Zr5Ni2Ag (P-4m2)
functional: SevenNet-0 (machine-learned potential)
lowest zone-centre optic mode frequency (negative when imaginary): 48.17 cm^-1

CoCu6 (R-3)
functional: EAM (force field)
lowest zone-centre optic mode frequency (negative when imaginary): 138.1 cm^-1

ordered Hg0.4Mg0.6S0.8Se0.2 (I-4m2, tetragonal)
functional: PBEsol
lowest zone-centre optic mode frequency (negative when imaginary): 28.08 cm^-1

ordered Ba0.5Sr0.5ZrO3 (R3m, rhombohedral)
functional: SevenNet-0 (machine-learned potential)
lowest zone-centre optic mode frequency (negative when imaginary): -125.1 cm^-1

SnSe, atomically thin sheet, biaxial strain ε_∥ = +1.5%
functional: r2SCAN
remark: doubtful: it relaxed to a cell whose proportions differ from the given one's by over 8%
lowest zone-centre optic mode frequency (negative when imaginary): 55.26 cm^-1

Ni5Co2Ag4 (Cm)
functional: MACE-MPA-0 (machine-learned potential)
lowest zone-centre optic mode frequency (negative when imaginary): 76.78 cm^-1

BaGa2Se2Te2 (Cccm, orthorhombic)
functional: HSE06
lowest zone-centre optic mode frequency (negative when imaginary): 30.86 cm^-1

AgCu (R-3m, rhombohedral)
functional: MACE-MPA-0 (machine-learned potential)
lowest zone-centre optic mode frequency (negative when imaginary): 89.19 cm^-1

Sc4AsTe2Se (I4/mmm, tetragonal)
functional: MACE-MPA-0 (machine-learned potential)
lowest zone-centre optic mode frequency (negative when imaginary): 39.16 cm^-1

NaMgAsO4 (I-4, tetragonal)
functional: HSE06
lowest zone-centre optic mode frequency (negative when imaginary): 145.2 cm^-1

IrRu4Ni3 (P2/m)
functional: MACE-MPA-0 (machine-learned potential)
lowest zone-centre optic mode frequency (negative when imaginary): 65.37 cm^-1

Sc2ZnAl (P4/mmm, tetragonal)
functional: HSE06
lowest zone-centre optic mode frequency (negative when imaginary): 154.0 cm^-1

NpF4 (I41/amd, tetragonal)
functional: SevenNet-0 (machine-learned potential)
remark: doubtful: it relaxed to a cell whose proportions differ from the given one's by over 8%
lowest zone-centre optic mode frequency (negative when imaginary): 48.89 cm^-1

Ag7Cu (I4/mmm)
functional: SevenNet-l3i5 (machine-learned potential)
lowest zone-centre optic mode frequency (negative when imaginary): 70.62 cm^-1

AlMnPd6 (P4/mmm, tetragonal)
functional: MACE-MPA-0 (machine-learned potential)
lowest zone-centre optic mode frequency (negative when imaginary): 43.10 cm^-1

ordered Na0.5Li0.5NbSe2 (P-3m1, trigonal)
functional: PET-OMat-S (machine-learned potential)
lowest zone-centre optic mode frequency (negative when imaginary): 41.00 cm^-1